With r²SCAN, we obtain for the strontium rhodium arsenide SrRh4As12 (Im-3, no. 204) a Rh 4d PDOS per atom integrated over occupied states of 8.2, a centroid of the occupied Rh 4d PDOS (EF = 0) of -3.88 eV, an As 4s PDOS per atom integrated over occupied states of 1.7, a centroid of the occupied As 4s PDOS (EF = 0) of -11.95 eV, an As 4p PDOS per atom integrated over occupied states of 3.4 and a centroid of the occupied As 4p PDOS (EF = 0) of -4.49 eV.
Calculations on Li3Mg5PbBi3 (R3m) with r2SCAN+rVV10 yield a Pb 6s PDOS per atom integrated over occupied states of 1.7, a mean energy of the filled lead 6s states measured from the valence band edge of -9.07 eV, a Pb 6p PDOS per atom integrated over occupied states of 4.6, a mean energy of the filled lead 6p states measured from the valence band edge of -2.09 eV, a Bi 6s PDOS per atom integrated over occupied states of 1.8 and a mean energy of the filled bismuth 6s states measured from the valence band edge of -11.07 eV.
With r2SCAN+rVV10, we obtain for (NH4)2SrFe(CN)6·2H2O (C2/c, no. 15) a Fe 3d PDOS per atom integrated over occupied states of 6.8, a mean energy of the filled iron 3d states measured from the valence band edge of -1.42 eV, a C 2p PDOS per atom integrated over occupied states of 2.5, a mean energy of the filled carbon 2p states measured from the valence band edge of -3.85 eV, an O 2p PDOS per atom integrated over occupied states of 5.0 and a mean energy of the filled oxygen 2p states measured from the valence band edge of -4.79 eV.
Calculations on the Pt-Ag-Sn compound Pt2AgSn (P4/mmm, no. 123) with r²SCAN yield a Pt 5d PDOS per atom integrated over occupied states of 9.1, a centroid of the occupied Pt 5d PDOS (EF = 0) of -3.42 eV, an Ag 4d PDOS per atom integrated over occupied states of 9.8, a centroid of the occupied Ag 4d PDOS (EF = 0) of -5.15 eV, a Sn 5s PDOS per atom integrated over occupied states of 1.5 and a centroid of the occupied Sn 5s PDOS (EF = 0) of -8.37 eV.
Calculations on the rubidium magnesium fluoride Rb2Mg3F8 (C2/m, no. 12) with r²SCAN yield a Rb 4p PDOS per atom integrated over occupied states of 6.0, a mean energy of the filled rubidium 4p states measured from the valence band edge of -6.70 eV, a F 2p PDOS per atom integrated over occupied states of 5.8 and a mean energy of the filled fluorine 2p states measured from the valence band edge of -1.15 eV.
With r²SCAN, we obtain for ZnLiPO4 (Pna21, no. 33) a Zn 3d PDOS per atom integrated over occupied states of 9.9, a mean energy of the filled zinc 3d states measured from the valence band edge of -3.84 eV, a P 3p PDOS per atom integrated over occupied states of 1.1, a mean energy of the filled phosphorus 3p states measured from the valence band edge of -5.02 eV, an O 2p PDOS per atom integrated over occupied states of 5.2 and a mean energy of the filled oxygen 2p states measured from the valence band edge of -2.78 eV.
Calculations on the palladium indium phosphide Pd3InP (P1, no. 1) with r²SCAN yield a Pd 4d PDOS per atom integrated over occupied states of 9.2, a centroid of the occupied Pd 4d PDOS (EF = 0) of -3.37 eV, an In 5s PDOS per atom integrated over occupied states of 1.2, a centroid of the occupied In 5s PDOS (EF = 0) of -5.93 eV, an In 5p PDOS per atom integrated over occupied states of 1.9 and a centroid of the occupied In 5p PDOS (EF = 0) of -3.51 eV.
With r²SCAN, we obtain for TiTaFeIr (F-43m) a Ti 3d PDOS per atom integrated over occupied states of 2.8, a centroid of the occupied Ti 3d PDOS (EF = 0) of -2.66 eV, a Ta 5d PDOS per atom integrated over occupied states of 4.0, a centroid of the occupied Ta 5d PDOS (EF = 0) of -3.32 eV, a Fe 3d PDOS per atom integrated over occupied states of 6.9 and a centroid of the occupied Fe 3d PDOS (EF = 0) of -2.21 eV.
With r²SCAN, we obtain for NiAlAs (F-43m) a Ni 3d PDOS per atom integrated over occupied states of 8.9, a centroid of the occupied Ni 3d PDOS (EF = 0) of -3.10 eV, an Al 3p PDOS per atom integrated over occupied states of 1.9, an As 4s PDOS per atom integrated over occupied states of 1.5, a centroid of the occupied As 4s PDOS (EF = 0) of -12.44 eV and an As 4p PDOS per atom integrated over occupied states of 3.7.
Calculations on the Sr-Ru-Bi compound SrRu4Bi12 (Im-3, no. 204) with r2SCAN+rVV10 yield a Ru 4d PDOS per atom integrated over occupied states of 7.6, a centroid of the occupied Ru 4d PDOS (EF = 0) of -1.66 eV, a Bi 6s PDOS per atom integrated over occupied states of 1.8, a centroid of the occupied Bi 6s PDOS (EF = 0) of -10.63 eV, a Bi 6p PDOS per atom integrated over occupied states of 3.2 and a centroid of the occupied Bi 6p PDOS (EF = 0) of -2.51 eV.
With r²SCAN, we obtain for the Sc-Zn-Ga compound Sc5Zn2Ga5 (Immm, no. 71) a Sc 3d PDOS per atom integrated over occupied states of 1.9, a centroid of the occupied Sc 3d PDOS (EF = 0) of -1.74 eV, a Zn 3d PDOS per atom integrated over occupied states of 9.9, a centroid of the occupied Zn 3d PDOS (EF = 0) of -7.75 eV, a Ga 4s PDOS per atom integrated over occupied states of 1.2 and a centroid of the occupied Ga 4s PDOS (EF = 0) of -6.81 eV.
Calculations on the Y-Sc-Pd-Ga compound YScPd2Ga2 (P-3m1, no. 164) with r²SCAN yield an Y 4d PDOS per atom integrated over occupied states of 1.9, a centroid of the occupied Y 4d PDOS (EF = 0) of -2.31 eV, a Sc 3d PDOS per atom integrated over occupied states of 1.8, a centroid of the occupied Sc 3d PDOS (EF = 0) of -2.08 eV, a Pd 4d PDOS per atom integrated over occupied states of 9.2 and a centroid of the occupied Pd 4d PDOS (EF = 0) of -3.46 eV.